Computed values

We ran r²SCAN+rVV10 on the 121Sb Mössbauer spectrum of Ba6Sb3O2 [I4/mmm] and found that its mean isomer shift δ with respect to InSb is 0.84 mm/s.
We ran r2SCAN on 121Sb Mössbauer spectroscopy of tetragonal La2Pd4ZnSb3 [P-4m2] and found that its mean isomer shift δ with respect to InSb is 1.84 mm/s.
We ran r²SCAN+rVV10 on 121Sb Mössbauer spectroscopy of kagome metal KV3Sb5 and found that its mean isomer shift δ with respect to InSb is -1.09 mm/s.
When 121Sb Mössbauer spectroscopy of trigonal Ba3Au2Zn2Sb4 [P-3m1] is calculated with r²SCAN+rVV10, the mean isomer shift δ with respect to InSb is 1.05 mm/s.
When the 121Sb Mössbauer spectrum of GdSb3O9 [P21/m] is calculated with r2SCAN, the mean isomer shift δ with respect to InSb is 8.37 mm/s.
When the 121Sb Mössbauer spectrum of Sr2Pd4AuSb3 [P-4m2] is calculated with r2SCAN, the mean isomer shift δ with respect to InSb is 1.11 mm/s.
When 121Sb Mössbauer spectroscopy of tetragonal Ba2LaRh4Sb3 [P-4m2] is calculated with r2SCAN, the mean isomer shift δ with respect to InSb is 1.59 mm/s.
When 121Sb Mössbauer spectroscopy of tetragonal HfTi3Sb2 [I4mm] is calculated with r2SCAN, the mean isomer shift δ with respect to InSb is 2.54 mm/s.
When the 121Sb Mössbauer spectrum of CaNi5Sb3 [Cmcm] is calculated with r2SCAN, the mean isomer shift δ with respect to InSb is 2.28 mm/s.
We ran r2SCAN on the 121Sb Mössbauer spectrum of Ba2RhIr3Sb4 [P-4m2] and found that its mean isomer shift δ with respect to InSb is 1.51 mm/s.
We ran r2SCAN on 121Sb Mössbauer spectroscopy of monoclinic Co7Sb2O12 [C2] and found that its mean isomer shift δ with respect to InSb is 6.61 mm/s.
We ran r²SCAN+rVV10 on the 121Sb Mössbauer spectrum of ZnSb2 [P43212] and found that its mean isomer shift δ with respect to InSb is -0.22 mm/s.
We ran r²SCAN+rVV10 on 121Sb Mössbauer spectroscopy of monoclinic SiSb [C2/m] and found that its mean isomer shift δ with respect to InSb is -1.40 mm/s.
When 121Sb Mössbauer spectroscopy of orthorhombic Ca3GaSb3 [Pnma] is calculated with r²SCAN+rVV10, the mean isomer shift δ with respect to InSb is 0.94 mm/s.
When 121Sb Mössbauer spectroscopy of triclinic Sb8Se9S3 [P-1] is calculated with r²SCAN+rVV10, the mean isomer shift δ with respect to InSb is -5.96 mm/s.
When 121Sb Mössbauer spectroscopy of tetragonal Y2NiSb4 [P-4m2] is calculated with r²SCAN+rVV10, the mean isomer shift δ with respect to InSb is -0.03 mm/s.
We ran r2SCAN on 121Sb Mössbauer spectroscopy of orthorhombic CaMnSb3 [Pbcm] and found that its mean isomer shift δ with respect to InSb is -0.81 mm/s.
When 121Sb Mössbauer spectroscopy of orthorhombic Er5Sb3 [Pnma] is calculated with r²SCAN+rVV10, the mean isomer shift δ with respect to InSb is 1.83 mm/s.
We ran r2SCAN on 121Sb Mössbauer spectroscopy of monoclinic AuSb2P [Cm] and found that its mean isomer shift δ with respect to InSb is -2.55 mm/s.
We ran r²SCAN+rVV10 on 121Sb Mössbauer spectroscopy of monoclinic Sr6Sb3As [P2_1/c] and found that its mean isomer shift δ with respect to InSb is 1.18 mm/s.
When 121Sb Mössbauer spectroscopy of triclinic Au2Sb3Xe2F19 [P-1] is calculated with r²SCAN+rVV10, the mean isomer shift δ with respect to InSb is 9.72 mm/s.
We ran r²SCAN+rVV10 on 121Sb Mössbauer spectroscopy of orthorhombic Ba3Pd4Sb4 [Pmmm] and found that its mean isomer shift δ with respect to InSb is 0.96 mm/s.
We ran r2SCAN on 121Sb Mössbauer spectroscopy of monoclinic Hf4SnSb7 [Pm] and found that its mean isomer shift δ with respect to InSb is 0.13 mm/s.
When 121Sb Mössbauer spectroscopy of orthorhombic Sr11AlSb9 [Iba2] is calculated with r²SCAN+rVV10, the mean isomer shift δ with respect to InSb is 1.00 mm/s.